Calculated properties

Formula & System & Theory & Remark & Result \\
\hline
amorphous In-Ga oxide (In:Ga = 2:1) & O atom (bonded to 1 In and 2 Ga; 2.60 Å from the defect) at interstitial H (charge +1; as a hydroxyl; nearest metals Ga at 2.2 Å, Ga at 2.5 Å, In at 2.7 Å, In at 2.8 Å and Ga at 2.8 Å) & r²SCAN & such values missed their lab check; a learned potential made the glass & quadrupole coupling C_Q of ¹⁷O -4.28 MHz; field-gradient asymmetry η 0.89 \\
indium gallium oxide (amorphous, 1 In per 2 Ga) & O atom (bonded to 2 In and 1 Ga at 1.80 to 2.31 Å), defect-free, quenched sample 8 & r2SCAN with semicore states & such values missed their lab check; a learned potential made the glass & quadrupole coupling C_Q of ¹⁷O 4.83 MHz \\
amorphous InGaZnO_x (In/Ga/Zn molar ratio 2/3/1) & O atom (bonded to 1 In, 2 Ga and 1 Zn at 1.88 to 2.42 Å), defect-free, quenched sample 3 & LAK on r2SCAN geometries & such values missed their lab check; a learned potential made the glass & quadrupole coupling C_Q of ¹⁷O 3.24 MHz \\
gallium zinc oxide (amorphous, 1 Ga per 2 Zn) & O atom (bonded to 2 Ga and 1 Zn; 3.90 Å from the defect) at an O vacancy holding one H (charge -1; as H on metal; the missing O was bonded to 1 Ga and 2 Zn; nearest metals Zn at 1.3 Å, Zn at 2.0 Å, Ga at 2.7 Å, Ga at 3.2 Å and Ga at 3.4 Å) & LAK on r2SCAN geometries & such values missed their lab check; a learned potential made the glass; metals trap two of the electrons, and in HSE06 such forms are almost never as stable as charge +1 & quadrupole coupling C_Q of ¹⁷O 4.69 MHz \\
gallium zinc oxide (amorphous, 1 Ga per 1 Zn) & O atom (bonded to 1 Ga and 3 Zn; 3.95 Å from the defect) at interstitial H (charge +1; as a hydroxyl; nearest metals Zn at 2.2 Å, Zn at 2.5 Å, Ga at 2.7 Å, Zn at 2.7 Å and Ga at 2.8 Å) & r²SCAN & such values missed their lab check; a learned potential made the glass; includes a lasting rearrangement of the glass & quadrupole coupling C_Q of ¹⁷O -3.96 MHz; field-gradient asymmetry η 0.64 \\
amorphous InGaZnO_x (In/Ga/Zn molar ratio 2/1/3) & O atom (bonded to 1 In, 1 Ga and 1 Zn at 1.82 to 2.09 Å), defect-free, quenched sample 7 & LAK on r2SCAN geometries & such values missed their lab check; a learned potential made the glass & quadrupole coupling C_Q of ¹⁷O 4.47 MHz \\
indium zinc oxide (amorphous, 1 In per 1 Zn) & O atom (bonded to 3 In; 3.24 Å from the defect) at an O vacancy (charge 0; the missing O was bonded to 4 In; nearest metals In at 1.4 Å, In at 2.0 Å, In at 2.4 Å, In at 2.5 Å and Zn at 3.3 Å) & LAK on r2SCAN geometries & such values missed their lab check; a learned potential made the glass & quadrupole coupling C_Q of ¹⁷O 3.72 MHz \\
indium gallium oxide (amorphous, 1 In per 5 Ga) & O atom (bonded to 3 Ga; 3.14 Å from the defect) at interstitial H (charge -1; as a hydroxyl; nearest metals Ga at 2.2 Å, Ga at 2.3 Å, Ga at 2.3 Å, Ga at 2.6 Å and Ga at 2.7 Å) & r²SCAN & such values missed their lab check; a learned potential made the glass; metals trap two of the electrons, and in HSE06 such forms are almost never as stable as charge +1; includes a lasting rearrangement of the glass & quadrupole coupling C_Q of ¹⁷O 5.64 MHz; field-gradient asymmetry η 0.19 \\
amorphous InGaZnO_x (In/Ga/Zn molar ratio 2/1/2) & O atom (bonded to 3 In at 2.10 to 2.18 Å), defect-free, quenched sample 5 & LAK on r2SCAN geometries & such values missed their lab check; a learned potential made the glass & quadrupole coupling C_Q of ¹⁷O 3.68 MHz \\
amorphous In-Zn oxide (In:Zn = 2:1) & O atom (bonded to 4 In; 3.21 Å from the defect) at two interstitial H from a split H2 (charge 0; as one H on metal and a hydroxyl; the metals nearest to either H are Zn at 1.7 Å, In at 2.1 Å, In at 2.6 Å, In at 2.8 Å and In at 2.9 Å) & r²SCAN & such values missed their lab check; a learned potential made the glass; the sign means little, as η is near 1 & quadrupole coupling C_Q of ¹⁷O -1.80 MHz; field-gradient asymmetry η 0.93 \\
amorphous InGaZnO_x (In/Ga/Zn molar ratio 1/1/2) & O atom (bonded to 1 Ga and 3 Zn; 2.91 Å from the defect) at an O vacancy with one H 2.1 Å away (charge -1; as H on metal; the missing O was bonded to 2 Ga and 1 Zn; the metals nearest to the vacant site are Ga at 1.4 Å, Ga at 1.4 Å, Zn at 2.1 Å, In at 3.1 Å and Zn at 3.1 Å) & LAK on r2SCAN geometries & such values missed their lab check; a learned potential made the glass; metals trap two of the electrons, and in HSE06 such forms are almost never as stable as charge +1 & quadrupole coupling C_Q of ¹⁷O 2.29 MHz \\
indium gallium oxide (amorphous, 1 In per 1 Ga) & O atom (bonded to 3 In and 1 Ga; 3.21 Å from the defect) at an O vacancy holding one H (charge +1; as H on metal; the missing O was bonded to 2 In and 2 Ga; nearest metals Ga at 1.6 Å, In at 2.2 Å, In at 2.3 Å, Ga at 2.6 Å and Ga at 3.6 Å) & LAK on r2SCAN geometries & such values missed their lab check; a learned potential made the glass & quadrupole coupling C_Q of ¹⁷O -2.76 MHz \\
amorphous InGaZnO_x (In/Ga/Zn molar ratio 3/1/1) & O atom (bonded to 2 In and 1 Ga at 1.86 to 2.08 Å), defect-free, quenched sample 7 & LAK on r2SCAN geometries & such values missed their lab check; a learned potential made the glass & quadrupole coupling C_Q of ¹⁷O 5.87 MHz \\
Ga2O3 in the amorphous state & O atom (bonded to 3 Ga; 3.70 Å from the defect) at an O vacancy with one H 2.4 Å away (charge -1; as H on metal; the missing O was bonded to 4 Ga; the metals nearest to the vacant site are Ga at 1.2 Å, Ga at 1.5 Å, Ga at 3.2 Å, Ga at 3.4 Å and Ga at 3.4 Å) & r²SCAN & such values missed their lab check; a learned potential made the glass; metals trap two of the electrons & quadrupole coupling C_Q of ¹⁷O 5.62 MHz; field-gradient asymmetry η 0.09 \\
amorphous phase of InGaZnO4 (3 K/ps quench) & O atom (bonded to 1 In and 2 Ga at 1.83 to 2.31 Å), defect-free, quenched sample 6 & r2SCAN with semicore states & such values missed their lab check; a learned potential made the glass; the sign means little, as η is near 1 & quadrupole coupling C_Q of ¹⁷O -4.17 MHz \\
indium zinc oxide (amorphous, 5 In per 1 Zn) & O atom (bonded to 3 In and 1 Zn; 3.29 Å from the defect) at interstitial H (charge -1; as a hydroxyl; nearest metals In at 2.6 Å, In at 2.8 Å, In at 2.8 Å, In at 2.8 Å and In at 2.8 Å) & LAK on r2SCAN geometries & such values missed their lab check; a learned potential made the glass; it may ionize in a larger cell; metals trap two of the electrons, and in HSE06 such forms are almost never as stable as charge +1; includes a lasting rearrangement of the glass & quadrupole coupling C_Q of ¹⁷O 2.56 MHz \\
amorphous Ga-Zn oxide (Ga:Zn = 2:1) & O atom (bonded to 2 Ga and 1 Zn; 2.95 Å from the defect) at interstitial H (charge -1; as a hydroxyl; nearest metals Ga at 2.4 Å, Zn at 2.5 Å, Zn at 2.7 Å, Ga at 3.2 Å and Ga at 3.2 Å) & LAK on r2SCAN geometries & such values missed their lab check; a learned potential made the glass; metals trap two of the electrons; the sign means little, as η is near 1 & quadrupole coupling C_Q of ¹⁷O -4.11 MHz \\
amorphous In-Ga-Zn oxide (In:Ga:Zn = 1:3:6) & O atom (bonded to 1 In and 3 Zn; 3.47 Å from the defect) at an O vacancy (charge 0; the missing O was bonded to 1 Ga and 3 Zn; nearest metals Zn at 1.5 Å, Ga at 1.6 Å, Zn at 2.0 Å, Zn at 2.7 Å and Zn at 3.5 Å) & HSE06 on r2SCAN geometries & such values missed their lab check; a learned potential made the glass & quadrupole coupling C_Q of ¹⁷O -1.18 MHz \\
indium zinc oxide (amorphous, 1 In per 2 Zn) & O atom (bonded to 4 Zn; 3.81 Å from the defect) at interstitial H (charge -1; as a hydroxyl; nearest metals Zn at 2.2 Å, In at 2.5 Å, Zn at 2.5 Å, Zn at 2.6 Å and Zn at 2.7 Å) & HSE06 on r2SCAN geometries & such values missed their lab check; a learned potential made the glass; it may ionize in a larger cell; metals trap two of the electrons, and in HSE06 such forms are almost never as stable as charge +1; includes a lasting rearrangement of the glass & quadrupole coupling C_Q of ¹⁷O -2.12 MHz \\
amorphous InGaZnO_x (In/Ga/Zn molar ratio 3/2/1) & O atom (bonded to 2 In and 1 Ga; 2.78 Å from the defect) at interstitial H (charge -1; as a hydroxyl; nearest metals Ga at 2.4 Å, In at 2.8 Å, In at 3.0 Å, In at 3.2 Å and Ga at 3.2 Å) & HSE06 on r2SCAN geometries & such values missed their lab check; a learned potential made the glass; it may ionize in a larger cell; metals trap two of the electrons, and in HSE06 such forms are almost never as stable as charge +1; includes a lasting rearrangement of the glass & quadrupole coupling C_Q of ¹⁷O 5.79 MHz \\
amorphous InGaZnO_x (In/Ga/Zn molar ratio 1/4/1) & O atom (bonded to 1 In and 2 Ga at 1.79 to 2.19 Å), defect-free, quenched sample 4 & LAK on r2SCAN geometries & such values missed their lab check; a learned potential made the glass; the sign means little, as η is near 1 & quadrupole coupling C_Q of ¹⁷O 3.47 MHz \\
amorphous InGaZnO_x (In/Ga/Zn molar ratio 10/1/1) & O atom (bonded to 4 In; 3.83 Å from the defect) at an O vacancy holding two H (charge +2; as one H on metal and a hydroxyl; the missing O was bonded to 2 In and 1 Ga; nearest metals Ga at 1.8 Å, In at 2.0 Å, In at 2.3 Å, In at 3.2 Å and In at 3.5 Å) & HSE06 on r2SCAN geometries & such values missed their lab check; a learned potential made the glass & quadrupole coupling C_Q of ¹⁷O 3.42 MHz \\
gallium zinc oxide (amorphous, 1 Ga per 5 Zn) & O atom (bonded to 4 Zn; 3.32 Å from the defect) at an O vacancy (charge 0; the missing O was bonded to 1 Ga and 3 Zn; nearest metals Zn at 1.5 Å, Zn at 1.6 Å, Zn at 1.6 Å, Ga at 2.6 Å and Zn at 3.2 Å) & LAK on r2SCAN geometries & such values missed their lab check; a learned potential made the glass & quadrupole coupling C_Q of ¹⁷O 1.82 MHz \\
gallium zinc oxide (amorphous, 5 Ga per 1 Zn) & O atom (bonded to 2 Ga; 2.53 Å from the defect) at an O vacancy (charge 0; the missing O was bonded to 3 Ga; nearest metals Ga at 1.6 Å, Ga at 1.6 Å, Ga at 2.9 Å, Zn at 3.7 Å and Ga at 3.7 Å) & LAK on r2SCAN geometries & such values missed their lab check; a learned potential made the glass & quadrupole coupling C_Q of ¹⁷O -4.57 MHz \\
In2O3 in the amorphous state & O atom (bonded to 3 In; 3.61 Å from the defect) at an O vacancy holding one H (charge +1; as H on metal; the missing O was bonded to 4 In; nearest metals In at 2.0 Å, In at 2.1 Å, In at 2.2 Å, In at 2.9 Å and In at 3.5 Å) & LAK on r2SCAN geometries & such values missed their lab check; a learned potential made the glass & quadrupole coupling C_Q of ¹⁷O 5.02 MHz \\
indium gallium oxide (amorphous, 3 In per 1 Ga) & O atom (bonded to 2 In and 1 Ga; 2.53 Å from the defect) at interstitial H (charge -1; as a hydroxyl; nearest metals Ga at 2.4 Å, In at 2.4 Å, In at 2.5 Å, In at 2.7 Å and In at 3.5 Å) & HSE06 on r2SCAN geometries & such values missed their lab check; a learned potential made the glass; metals trap two of the electrons, and in HSE06 such forms are almost never as stable as charge +1; includes a lasting rearrangement of the glass; the sign means little, as η is near 1 & quadrupole coupling C_Q of ¹⁷O -4.37 MHz \\
amorphous InGaZnO_x (In/Ga/Zn molar ratio 4/1/1) & O atom (bonded to 1 In and 3 Zn; 3.14 Å from the defect) at interstitial H (charge +1; as a hydroxyl; nearest metals Zn at 2.5 Å, In at 2.6 Å, In at 2.6 Å, In at 3.3 Å and Zn at 3.4 Å) & LAK on r2SCAN geometries & such values missed their lab check; a learned potential made the glass & quadrupole coupling C_Q of ¹⁷O 1.77 MHz \\
indium zinc oxide (amorphous, 1 In per 3 Zn) & O atom (bonded to 1 In and 3 Zn at 1.96 to 2.14 Å), defect-free, quenched sample 6 & r2SCAN with semicore states & such values missed their lab check; a learned potential made the glass & quadrupole coupling C_Q of ¹⁷O -2.91 MHz \\